formula & system & theory & remark & lg of the uptake rate on TiN(100) relative to that on SiO2, at 250 °C & lg of the uptake rate on TiN(100) relative to that on SiO2, at 350 °C \\
\hline
bare TiN(100) vs. amorphous SiO2 (4.1 OH nm⁻²) & initial uptake of bis(tert-butylimido)bis(dimethylamido)molybdenum after the inhibitor trimethoxy(propyl)silane (100 Pa; a full layer wherever it stays), precursor partial pressure 10 Pa & transition-state theory on r²SCAN+rVV10 (no better than guessing on published processes) & this method missed its lab check on sticking probabilities; first steps on ideal surfaces, not a film's selectivity; one patch of a glass that a learned potential made; the slab has a lower form; this approach missed its lab check on selectivity; uptake on SiO2 may be too high; uptake on TiN(100) may be too high & 0.0 & 0.0 \\